Computed values

A surface Hf atom (bonded to 6 O, and to Se of the adsorbate; 3.3 Å below the adsorbate-free surface's top heavy atom) beside intact adsorbed H2Se on a-HfO2 functionalized with OH at 6.7 groups/nm² (coverage 0.84 per nm²) was studied in r2SCAN ΔSCF on r2SCAN+rVV10 geometries (remark: its lab check passed, but had no case like this; one small patch, and a learned potential made the glass; its calibration, in a metal, may not carry over; less sure for a transition metal in a compound), where its Hf 4f7/2 BE (vs. E_vac of the adsorbate-free surface, one-point calibration to experiment) equals 20.76 eV. A Hf atom (bonded to 4 N, and to O of the surface) of intact adsorbed Hf(NEt2)4 on Ru(0001)-(2×2) with 0.25 ML of O in hcp sites (coverage 0.57 per nm²) was studied in r2SCAN ΔSCF on r2SCAN+rVV10 geometries (remark: its lab check passed, but had no case like this; its calibration, in a metal, may not carry over; less sure for a transition metal in a compound), where its Hf 4f7/2 binding energy (referenced to the Fermi level, calibrated to one measured line) equals 15.24 eV. Within PBEsol ΔSCF on r2SCAN+rVV10 geometries, a Hf atom (in C7H14HfN3; bonded to 3 N and 5 C, and to O of the surface) of the adsorbed product of the step O-Hf(C5H5)(NMe2)2* + N2H4 → O-Hf(C5H5)(NMe2)(NHNH2)* + HNMe2 (earlier: HfCp(NMe2)3 binds at O-H and loses NMe2 as HNMe2) on α-cristobalite SiO2(101) with 4.9 single silanols per nm² (coverage 0.61 per nm²) (remark: its lab check passed, but had no case like this; its calibration, in a metal, may not carry over; the product may have lower forms; less sure for a transition metal in a compound) is found to have a Hf 4f7/2 BE (vs. E_vac of the adsorbate-free surface, one-point calibration to experiment) of 21.34 eV. A Hf atom (in C8H24HfN4; bonded to 4 N, and to Cl of the surface) of reacted Hf(NMe2)4 (turned into C8H24ClHfN4 (with Cl from the slab, on Ge)) on Ge(100)-(2×1), with one Cl on each dimer atom (coverage 0.78 per nm²) was studied in PBEsol ΔSCF on r2SCAN+rVV10 geometries (remark: its lab check passed, but had no case like this; its calibration, in a metal, may not carry over; other products may be lower; less sure for a transition metal in a compound), where its Hf 4f7/2 BE (vs. E_vac of the adsorbate-free surface, one-point calibration to experiment) equals 20.34 eV. A Hf atom (bonded to 4 N, and to 2 O of the surface) of intact adsorbed Hf(NEtMe)4 on hydroxylated monoclinic ZrO2(-111) surface (4.5 bridging OH/nm²) (coverage 0.75 per nm²) was studied in PBEsol ΔSCF on r2SCAN+rVV10 geometries (remark: its lab check passed, but had no case like this; its calibration, in a metal, may not carry over; at best metastable, as a reacted form is lower; a bond of the surface opens; less sure for a transition metal in a compound), where its Hf 4f7/2 BE (vs. E_vac of the adsorbate-free surface, one-point calibration to experiment) equals 19.95 eV.